Computed values

Compound, Symmetry, Case, Theory, Result, observed
aluminum nitride (AlN), "Fm3̄m, cubic", -, HSE06+SOC, calculated widest gap near the Fermi level 5.972 eV; calculated gap between filled and empty levels 5.972 eV, "AlN (phase not stated): band gap = 6.2 eV (extrapolated to 0 K, Varshni fit)"
RbO₄Br, "Pnma, orthorhombic", "neutral H interstitial, cell size N_atoms = 48", DD-RSH-CAM, calculated widest gap near the Fermi level 6.790 eV; calculated gap between filled and empty levels 6.790 eV; net spin moment of the cell 1 μB; largest spin moment on one atom 0.726 μB, -
AuPS₂, -, "neutral P vacancy in a sheet, cell size N_atoms = 32", LDA, calculated widest gap near the Fermi level 0.979 eV; calculated gap between filled and empty levels 0.068 eV, -
copper zinc silicon sulfide (Cu₂ZnSiS₄), "Pc, monoclinic", "Sb-for-Si substitution, site fraction 1/4", HSE, calculated widest gap near the Fermi level 1.290 eV; calculated gap between filled and empty levels 0.678 eV; net spin moment of the cell 1 μB; largest spin moment on one atom 0.152 μB, "undoped Cu2ZnSiS4 (β): optical gap = 3.2 eV (powder, approximate, edge from α/β mixture, diffuse reflectance)"